Within HSE06 on r²SCAN geometries, a Zn atom (bonded to 4 O; 3.17 Å from the defect) at interstitial H (charge +1; as a hydroxyl; nearest metals Zn at 2.4 Å, Zn at 2.5 Å, Zn at 2.6 Å, Ga at 2.9 Å and Zn at 3.2 Å) in a-In–Ga–Zn–O with cation ratio In:Ga:Zn = 2:1:3 (remark: such values missed their lab check; a learned potential made the glass; includes a lasting rearrangement of the glass) is found to have a ⁶⁷Zn C_Q of -21.7 MHz.

The Mg_Al-Ge_Al complex in w-aluminum nitride (charge -1, spin 1/2, about C1 symmetry, nucleus: Al with 4 N at 1.84 to 1.90 Å, 3.22 Å from the atom with the most spin) was studied in PBEsol on HSE06 geometries (remark: this charge is never the stable one; the isotropic part lacks core polarization), where its ²⁷Al Fermi contact coupling A_iso equals 23.2 MHz and its ²⁷Al anisotropic hyperfine constant b (A∥ = a + 2b) equals 1.81 MHz.

the gas-phase dissociative ionization e⁻ + Y(NH2)(OEt)2 → Y(OEt)2⁺ + NH2 + 2 e⁻ was studied in ωB97M-V//ωB97X-D3(BJ) (remark: not checked against measurements), where its thermochemical threshold E_th(0 K) equals 9.44 eV.

Within r²SCAN ΔSCF on r²SCAN+rVV10 geometries, an O atom (in C11H19O2; bonded to C, and to 2 Mo of the surface; one of 2 alike) of reacted 2,2,6,6-tetramethyl-3,5-heptanedione (enol) (split into C11H19O2 (on Mo) and H (on O)) on Mo(110) with one threefold-site O atom per two top-layer Mo atoms (2×1 periodicity) (at a coverage of 0.55/nm²) (remark: not checked against measurements; other products may be lower) is found to have a core-level O 1s binding-energy shift (relative to O bonded to C in gaseous Hthd, after adding the adsorbate-free surface's work function) of 0.31 eV, an initial-state part of the O 1s shift (relative to O bonded to C in gaseous Hthd, after adding the adsorbate-free surface's work function) of 3.04 eV and a final-state (screening) part of the O 1s shift (relative to O bonded to C in gaseous Hthd, after adding the adsorbate-free surface's work function) of -2.73 eV.